- CrH(NH2)2 [Cmcm]: r²SCAN+rVV10 calculated energy gap 2.02 eV
- VSiO3(PO4) [P1]: r²SCAN+U magnetic moment 0.00 μB/atom